Task: estimate the r2SCAN+SOC result for Pt₂W(001) in Cmcm (slab thickness = 4.5 Å).
Answer: computed electronic band gap 0.00 eV

Q: What does PBEsol give for AlFe₂Pd₈(100) in C2/m (slab thickness = 6.6 Å)?
A: The computed electronic band gap is 0.00 eV.

Task: estimate the HSE06 result for Ag₂BeSe₄Si in I4̄.
Answer: computed electronic band gap 2.54 eV

Task: estimate the HSE12s+SOC result for Ga₃In₂PSb₄(112̄0) in R3m (slab thickness = 6.5 Å).
Answer: computed electronic band gap 0.62 eV

Q: What does HSE06 give for In₃LaSc₂ in P4/mmm?
A: The computed electronic band gap is 0.00 eV.

Q: What does HSEsol give for Cd₃Mg₂STe₄(100) in Imm2 (slab thickness = 6.7 Å)?
A: The computed electronic band gap is 2.70 eV.

Q: What does HSEsol give for KLiO(001) in Cmce (slab thickness = 12.8 Å)?
A: The computed electronic band gap is 3.25 eV.

Q: What does EV93 give for Mg₄SeTe₃ in Amm2?
A: The computed electronic band gap is 2.59 eV.

Task: estimate the HSE06 result for AgFO(010) in C2/m (slab thickness = 4.8 Å).
Answer: computed electronic band gap 0.70 eV

Q: What does HSE06 give for Ag₂Al₂Ga₄Mg₃ in P3̄m1?
A: The computed electronic band gap is 0.00 eV.

Task: estimate the LDA result for a (001)-oriented slab of Ag₄Se₅Sn (approximately 8 Å thick, with Ti on the outermost Sn sites).
Answer: computed electronic band gap 0.00 eV

Q: What does HSE06 give for ClPrTe in P4/nmm?
A: The computed electronic band gap is 0.95 eV.